Computed values

| Formula | Symmetry | Case | Functional | Electron band mass [m_0] | experiment |
|---|---|---|---|---|---|
| Lu2InN3 | P-3m1 | - | LDA | 0.38 | - |
| c-boron arsenide | - | under biaxial strain of +2.4% in the (111) plane | WC | 0.31 | - |
| layered lithium cobalt oxide | #166 | - | LDA | 1.58 | - |
| CdTe (cadmium telluride) | - | under biaxial strain of +3.6% in the (001) plane | PW91 | 0.05 | unstrained CdTe (F-43m): electron mass = 0.11 m_e (density-of-states) |